Computed values

r2SCAN meta-GGA predicts that KY2FeS5 in P3m1 has a computed band-gap energy of 0.66 eV.
r2SCAN meta-GGA predicts that TaNi3 in Cmcm has a computed band-gap energy of 0.00 eV.
r2SCAN meta-GGA predicts that RbAlF₄ in P6̄2m, No. 189 has a computed band-gap energy of 8.14 eV.
HSE06 hybrid DFT gives NbSeSCl₂ in C2/m, No. 12 a computed band-gap energy of 2.00 eV.
HSE06 hybrid DFT gives CdZnNCl in Pnma, No. 62 a computed band-gap energy of 2.87 eV.
HSE06 hybrid DFT predicts that Li₆NIBr₂ in C2/m, No. 12 has a computed band-gap energy of 3.55 eV.
r2SCAN+rVV10 predicts that Ra₄CuO₅ in I4/m, No. 87 has a computed band-gap energy of 1.13 eV.
DFT (PBE) gives Pr₃S₃I₂Cl in P3̄, No. 147 (remark: 4f levels left out) a computed band-gap energy of 2.75 eV.
DFT (PBE) predicts that FeB in Pm3̄m, No. 221 has a computed band-gap energy of 0.00 eV. Experimentally, FeB (Pnma) has a band gap of 0 eV (a metal, no gap).
HSE06 hybrid DFT gives Nd(OH)₂Cl in P2₁/m, No. 11 (remark: 4f levels left out) a computed band-gap energy of 6.46 eV.
r2SCAN+U predicts that RuVF₆ in P1̄, No. 2 has a computed band-gap energy of 0.63 eV.
HSE06 hybrid DFT gives elpasolite K₂NaScF₆ a computed band-gap energy of 9.01 eV.
DD-r2SCANH with spin-orbit coupling gives K2TlVS4 in I-42m a computed band-gap energy of 3.12 eV.
r2SCAN meta-GGA predicts that SrSc₄HfN₆ in P3̄m1, No. 164 has a computed band-gap energy of 1.16 eV.
DD-r2SCANH gives alpha-Li₂O a computed band-gap energy of 8.83 eV. In the lab, it shows a band gap of 8.0 eV (single crystal).
HSE06 hybrid DFT gives Pr₅Si₃O₁₂N in P6₃/m, No. 176 (remark: 4f levels left out) a computed band-gap energy of 3.34 eV.
HSE06 hybrid DFT predicts that Cs₂Ca₂TeO₆ in C2/m, No. 12 has a computed band-gap energy of 4.40 eV.
HSE06 hybrid DFT predicts that KLuTe2 in P63/mmc has a computed band-gap energy of 2.02 eV.
r2SCAN meta-GGA predicts that SrLa3Bi3Te in P4/mmm has a computed band-gap energy of 0.00 eV.
an optimally tuned hybrid gives calcite-type AlBO₃ a computed band-gap energy of 9.84 eV.
HSE06 hybrid DFT gives RbAlGe₂O₆ in C2/m, No. 12 a computed band-gap energy of 5.88 eV.
DFT (PBE) gives Ni12B6Sb in R-3m a computed band-gap energy of 0.00 eV.
HSE06 hybrid DFT predicts that CsCaBi in Cmcm, No. 63 has a computed band-gap energy of 1.72 eV.
r2SCAN meta-GGA gives Cs₂CaSn₄ in C2/c, No. 15 a computed band-gap energy of 1.17 eV.